Simulation summary

Within LDA, a two-dimensional (2D) nanosheet of Al<sub>2</sub>S<sub>2</sub>Se (C2/m, #12) (2-layer stack) is found to have a valence band maximum below the vacuum level of 6.07 eV.
an ILaNiO<sub>6</sub>(11-20) slab (P312, #149) (5.2 Å thick) was studied in SOGGA, where its maximum atom-resolved spin moment equals 0.898 μ_B.